Calculated properties

Calculations on a surface O atom (bonded to 2 Ta, and to Hf of the adsorbate; 1.9 Å below the adsorbate-free surface's top heavy atom) beside the adsorbed product of the step O-H* + O-Hf(NEtMe)3* → (O)2Hf(NEtMe)2* + HNEtMe (earlier: Hf(NEtMe)4 binds at O-H and loses NEtMe as HNEtMe) on amorphous Ta₂O₅ surface at a coverage of 4.7 OH per nm² (adsorption density 0.79 nm⁻²) with r2SCAN on r2SCAN+rVV10 geometries (remark: one small patch, and a learned potential made the glass; the surface is metastable, as it has a lower form; the product may have lower forms) yield a Bader effective charge of oxygen in the ground state of -1.27 e and a net Bader charge of the core-ionized oxygen atom, core-hole charge included of -0.78 e.
With r2SCAN ΔSCF on r2SCAN+rVV10 geometries, we obtain for a surface Ru atom (bonded to 9 Ru, and to O and C of the adsorbate; level with the adsorbate-free surface's top heavy atom; one of 2 alike) beside intact adsorbed Co(CO)3(NO) on bare Ru(0001) (coverage 0.99 per nm²) (remark: its lab check passed, but had no case like this; partly dissociated, with a bond stretched by over 18%) a BE(Ru 3d5/2) relative to the Fermi edge with single-line experimental calibration of 279.80 eV, an EB(Ru 3d5/2) − EB(substrate Ru 3d5/2) of -0.20 eV, a Ru 3d5/2 BE shift from the substrate line (initial-state part only) of -0.15 eV and a final-state (screening) contribution to the Ru 3d5/2 binding energy shift from the substrate line of -0.05 eV.
Calculations on the gas-phase dissociative ionization e⁻ + Zr(NHtBu)(OMe)3 → Zr(NHtBu)(OMe)2⁺ (rearranged) + OCH3 + 2 e⁻ with B2GP-PLYP-D3(BJ)//ωB97X-D3(BJ) (remark: not checked against measurements) yield a reaction threshold energy from thermochemistry at 0 K of 10.41 eV.
Calculations on gaseous RuBr3 (name: ruthenium tribromide) with binary-encounter-Bethe (BEB) theory on G0W0 levels//ωB97X-D3(BJ) (remark: not checked against measurements) yield a total ionisation cross section σ_ion for 70 eV electrons of 18.1 Å², a total ionisation cross section σ_ion for 100 eV electrons of 17.2 Å², a total ionisation cross section σ_ion for 200 eV electrons of 13.2 Å², a total ionisation cross section σ_ion for 500 eV electrons of 7.54 Å² and a total ionisation cross section σ_ion for 1000 eV electrons of 4.52 Å².
With rev-vdW-DF2, we obtain for solid Cd(C6H16N2)(hfac)2 (C6H16N2 has SMILES CCN(CC)CCN) (molecular crystal, space group Pbca, 8 formula units per primitive cell, an ordered model of a disordered crystal) (remark: this method missed its lab check on differences between like compounds; this functional's sublimation energies depend on the pseudopotentials) a sublimation energy at 0 K without ZPE of 160.6 kJ/mol, a molar enthalpy of sublimation at T = 298 K, taken as the electronic sublimation energy minus 2RT of 155.6 kJ/mol, an energy cost of breaking up the lattice into free molecules without geometry relaxation of 175.7 kJ/mol and a conformational energy change from the in-crystal to the relaxed gas-phase geometry of -15.1 kJ/mol.
Calculations on Pca2₁ HfO₂ with Sc on 3.12% and P on 3.12% of the cation sites (fully relaxed, single Hf₃₀ScPO₆₄ SQS) with r2SCAN meta-GGA yield a mean static dielectric constant at fixed strain of 22.1, an ε11^S (static, a = long axis) of 19.2, a b-axis static k value at fixed strain of 23.3 and a static dielectric constant along the polar c axis at fixed strain of 23.9.
Calculations on W_Co at the Si-terminated CoSi₂(111)/N-terminated WC-type TaN(0001) coincidence interface (1 solute per 0.86 nm², 7:12 surface unit cell match, twist angle 10.9°, TaN strain -2.2% and -2.2%) with DFT (PBEsol) (remark: the same calculation in r2SCAN missed its lab check; an idealized interface, with no sites tried inside the TaN; a lower structure may exist; the clean interface may be only metastable; the conductor would break within itself first; the fracture surfaces are metastable) yield a Rice-Wang change in work of separation per solute atom, solute on the TaN fracture surface (negative if embrittling) of 0.51 eV.
Calculations on an ordered monolayer of the carboxylic acid C12H24O3 (R-COOH → RCOO* + ½ H2, R = 11-hydroxyundecyl) on clean RuAl(110) surface (Γ = 5.32 molecules nm⁻², 2/cell) with rev-vdW-DF2 (remark: this kind of calculation missed its lab check; r2SCAN+rVV10's magnetism here may be an artefact; such tilts were far too large) yield a mean θ_tilt (tail axis to surface normal) of 22.5 degrees.
With r2SCAN meta-GGA, we obtain for interstitial hydrogen near the interface of a HfO₂/SiO₂ stack on Si₀.₇₅Ge₀.₂₅(001) strained to the Si lattice (0.6 Å into the Si0.75Ge0.25 from interface 1, the upper (001) face of Si0.75Ge0.25 against SiO2, bonded to 2 Si at charge +1, bonded to 1 Si at charge -1, Fermi level at the VBM of Si0.75Ge0.25, against H2 molecules) (remark: one site in one model; its rebonding leaves an atom further out short of a bond; not checked against measurements) a defect formation energy E_f for q = -1 of 1.35 eV.
Calculations on the gas-phase reaction NbCl₂F₃ + HCl → NbCl₃F₂ + HF with PBE0-D3(BJ)//ωB97X-D3(BJ) (remark: the same calculation in ωB97M-V missed its lab check on transition metals' reaction enthalpies) yield an enthalpy change from reactants to products at 298 K of 20.7 kJ/mol.
Calculations on a Ga interstitial (Gaᵢ) in zinc-blende GaP (net spin moment: 0 μB for charge +1, 1 μB for charge 0) with HISS (remark: one charge is never the lowest (negative U); other motions may carry the capture; one vibration describes it poorly; from an extrapolated curve; such barriers missed their lab check, and real ones can be far lower) yield a hole capture barrier from Marcus theory (initial charge state 0) of 0.54 eV.
Calculations on the reaction Ir(EtCp)(chd)* + O* → Ir(chd)* + cyclo[C(CH2CH3)(O)CHCHCHCH]* on Ir(100) (chd: 1,3-cyclohexadiene) with rev-vdW-DF2 (remark: DFT didn't follow the whole path) yield a breaking Ir-C bond distance at the TS of 2.20 Å, a forming C-O bond distance at the TS of 4.00 Å, a magnitude of the TS imaginary frequency with the slab atoms held fixed of 61 cm⁻¹, a net QTAIM charge on the adsorbate in the transition state of -0.55 e and a ZPE(TS) − ZPE(reactant state) of -0.08 eV.